Simulation summary

We ran GGA-PBEsol on Cd₄SSeTe₂ (R3m) and found that its wavenumber of the lowest-lying optical phonon at the Brillouin zone centre (negative if imaginary) is 23.52 1/cm.

We ran GGA-PBEsol on AuPt₃Zn₄ (P4/mmm) and found that its wavenumber of the lowest-lying optical phonon at the Brillouin zone centre (negative if imaginary) is 43.66 1/cm, its ρ_ph(300 K) in the ab plane is 6.446 μΩ·cm, its 300 K lattice-scattering resistivity along c is 5.025 μΩ·cm, its electron-phonon coupling parameter is 0.283 and its electron mean free path at room temperature is 23.72 nm.

We ran MACE-MPA-0 (machine-learned potential) on SrGaN (P4/nmm) and found that its wavenumber of the lowest-lying optical phonon at the Brillouin zone centre (negative if imaginary) is 65.52 1/cm.

We ran GGA-PBEsol on cadmium sulfide (CdS) (P6₃mc) and found that its wavenumber of the lowest-lying optical phonon at the Brillouin zone centre (negative if imaginary) is 10.74 1/cm.

We ran HSE on AuGaPPd₄ (P4/mmm) and found that its wavenumber of the lowest-lying optical phonon at the Brillouin zone centre (negative if imaginary) is 74.87 1/cm.

We ran PET-OMAD-S (machine-learned potential) on silica (SiO₂) (P6₃22) (+2.4% uniaxial deformation along [0001]) and found that its wavenumber of the lowest-lying optical phonon at the Brillouin zone centre (negative if imaginary) is 39.22 1/cm.

We ran rVV10 on As₂H₂O₆Zr (P3̄m1) (with the lattice vectors of H₂P₂ZrO₆) and found that its wavenumber of the lowest-lying optical phonon at the Brillouin zone centre (negative if imaginary) is -156.2 1/cm.

We ran PET-OMat-S+D3(BJ) (machine-learned potential) on In₂S₂Se₂Zn (P1) (external pressure of 4 GPa) and found that its wavenumber of the lowest-lying optical phonon at the Brillouin zone centre (negative if imaginary) is 70.70 1/cm.

We ran PET-OMAD-S (machine-learned potential) on Ir₅Re (Cmmm) and found that its wavenumber of the lowest-lying optical phonon at the Brillouin zone centre (negative if imaginary) is 102.5 1/cm.

When AuNi₂Pt₃ (P4/mmm) (external pressure of 7.5 GPa) is calculated with EAM (force field), the wavenumber of the lowest-lying optical phonon at the Brillouin zone centre (negative if imaginary) is 59.47 1/cm.

When O₄Pb₃Sr (I4mm) is calculated with MACE-MPA-0 (machine-learned potential), the wavenumber of the lowest-lying optical phonon at the Brillouin zone centre (negative if imaginary) is 45.95 1/cm.

When AlB2-type calcium disilicide (P6/mmm) (external pressure of 10 GPa) is calculated with HSE, the wavenumber of the lowest-lying optical phonon at the Brillouin zone centre (negative if imaginary) is 57.88 1/cm.

When CSiTi₂ MAX phase (+1% biaxial strain parallel to (0001)) is calculated with HSE, the wavenumber of the lowest-lying optical phonon at the Brillouin zone centre (negative if imaginary) is 122.0 1/cm.

When In₂S₃Sb₂Te₃ (R3̄m) is calculated with r2SCAN+D3(BJ), the wavenumber of the lowest-lying optical phonon at the Brillouin zone centre (negative if imaginary) is -64.37 1/cm.

When C₅Si₄Ti (P3m1) is calculated with GGA-PBEsol, the wavenumber of the lowest-lying optical phonon at the Brillouin zone centre (negative if imaginary) is 90.11 1/cm.

We ran PET-OMat-S (machine-learned potential) on Nb₄Pt (Fmmm) and found that its wavenumber of the lowest-lying optical phonon at the Brillouin zone centre (negative if imaginary) is 45.38 1/cm.

We ran r²SCAN on Ca2AgO6I (R3) (+1.5% uniaxial strain along [1-100]) (remark: doubtful: this method may have relaxed the cell to another structure than the given one) and found that its wavenumber of the lowest-lying optical phonon at the Brillouin zone centre (negative if imaginary) is 35.49 1/cm and its average high-frequency dielectric constant is 3.763.

When Cd₃SSe₂TeZn (Cm) (+2% uniaxial deformation along [010]) is calculated with PET-OMat-S (machine-learned potential), the wavenumber of the lowest-lying optical phonon at the Brillouin zone centre (negative if imaginary) is 33.41 1/cm.

As measured, La2O3 (P-3m1) has an electronic permittivity of 4 (from refractive index squared) and a refractive index of 2.03 (at 589 nm, only one index listed). When hexagonal La2O3 (P-3m1) is calculated with PBEsol+D3(BJ), the wavenumber of the lowest-lying optical phonon at the Brillouin zone centre (negative if imaginary) is 108.6 1/cm, the average high-frequency dielectric constant is 4.918, the polarization-averaged long-wavelength refractive index is 2.218 and the birefringence (n_e − n_o) is -0.010.

We ran r²SCAN on CaPbTe2 (P4/mmm) and found that its wavenumber of the lowest-lying optical phonon at the Brillouin zone centre (negative if imaginary) is 31.68 1/cm, its direction-averaged lattice contribution to the thermal conductivity at room temperature is 2.150 W/(m K), its lattice thermal conductivity κ_⊥ (normal to c) at room temperature is 2.054 W/(m K), its c-axis κ_lat at room temperature is 2.340 W/(m K) and its Tr(κ_L)/3 at room temperature with zero isotopic mass variance is 2.171 W/(m K).

We ran rev-vdW-DF2 on AuBiPb (F4̄3m) and found that its wavenumber of the lowest-lying optical phonon at the Brillouin zone centre (negative if imaginary) is 68.14 1/cm.

When Al₃AsInSb₃ (R3m) is calculated with PET-OMat-S (machine-learned potential), the wavenumber of the lowest-lying optical phonon at the Brillouin zone centre (negative if imaginary) is 32.74 1/cm.

We ran SevenNet-0 (machine-learned potential) on As₂In₄NP (P3m1) (+1.5% biaxial strain parallel to (101̄0)) and found that its wavenumber of the lowest-lying optical phonon at the Brillouin zone centre (negative if imaginary) is 24.03 1/cm.

We ran GGA-PBEsol on Li2MgCdSb2 (P-4m2) and found that its wavenumber of the lowest-lying optical phonon at the Brillouin zone centre (negative if imaginary) is 56.81 1/cm.

When Al₃As₅B₂ (R3m) (+2.4% biaxial strain parallel to (101̄0)) is calculated with HSE, the wavenumber of the lowest-lying optical phonon at the Brillouin zone centre (negative if imaginary) is 57.60 1/cm.

We ran PET-OMat-S (machine-learned potential) on HgPb₃S₅Sn (R3m) and found that its wavenumber of the lowest-lying optical phonon at the Brillouin zone centre (negative if imaginary) is 19.86 1/cm.

When Ag4Cd (Immm) is calculated with PET-MAD-S 1.6 (machine-learned potential), the wavenumber of the lowest-lying optical phonon at the Brillouin zone centre (negative if imaginary) is 56.06 1/cm.

When Al₆BGaN₈ (F4̄3m) (external pressure of 3 GPa) is calculated with GGA-PBEsol, the wavenumber of the lowest-lying optical phonon at the Brillouin zone centre (negative if imaginary) is 181.0 1/cm, the direction-averaged lattice contribution to the thermal conductivity at room temperature is 51.26 W/(m K) and the Tr(κ_L)/3 at room temperature with zero isotopic mass variance is 52.84 W/(m K).

We ran rVV10 on S₂Se₄Ti₂Zr (C2/m) and found that its wavenumber of the lowest-lying optical phonon at the Brillouin zone centre (negative if imaginary) is 57.90 1/cm.

We ran r2SCAN+D3(BJ)-ATM on Cl₆CsNa₂Y (R3) and found that its wavenumber of the lowest-lying optical phonon at the Brillouin zone centre (negative if imaginary) is 40.39 1/cm, its average high-frequency dielectric constant is 2.574, its polarization-averaged long-wavelength refractive index is 1.604 and its birefringence (n_e − n_o) is -0.007.

When CoSiV (F4̄3m) is calculated with r²SCAN, the wavenumber of the lowest-lying optical phonon at the Brillouin zone centre (negative if imaginary) is 306.7 1/cm, the direction-averaged lattice contribution to the thermal conductivity at room temperature is 61.76 W/(m K) and the Tr(κ_L)/3 at room temperature with zero isotopic mass variance is 62.73 W/(m K).

When CZn₂ (P6₃/mmc) (with the lattice vectors of Al₂C) is calculated with HISS, the wavenumber of the lowest-lying optical phonon at the Brillouin zone centre (negative if imaginary) is -31.12 1/cm.